DFT results

an YRh₂ contact on SiGe(110) was studied in r2SCAN with HSE06 band edges (remark: this method failed its lab check), where its electron barrier height equals 0.61 eV and its hole barrier height equals 0.42 eV.
Within r2SCAN with HSE06 band edges, Ru on CdSe(000-1) (remark: this method failed a lab check: a barrier's change between two contacts on one III–V crystal; this method failed a lab check: a barrier's change between two nitrides or other such compounds on Si or Ge) is found to have an electron barrier height of 0.25 eV and a hole barrier height of 1.16 eV.